Computed values

| compound | case | functional | highest occupied molecular orbital (HOMO) energy with respect to the vacuum on the atom's side of the sheet [eV] | E_LUMO vs. vacuum level on the side with the atom [eV] |
|---|---|---|---|---|
| one Zr atom on free-standing monolayer 1H-MoSe2 with a vacancy of one Mo and all its six Se neighbours | where it lands, in a periodic sheet of 74 atoms | r2SCAN+rVV10 | -5.53 | -5.22 |
| Fe single atom on defective free-standing 1H-MoSe2 monolayer with a four-atom vacancy (1 Mo + 3 neighbouring Se) cut from the upper side | deposited from above, final relaxed position, 77 atoms in the periodic sheet | HSE06+rVV10 on r2SCAN+rVV10 geometries | -5.34 | -4.52 |
| one K atom on a free-standing 1H-MoSe2 sheet missing one complete MoSe_6 trigonal prism | as-landed position, N_sheet = 74 with PBC | r2SCAN+rVV10 | -5.10 | -4.94 |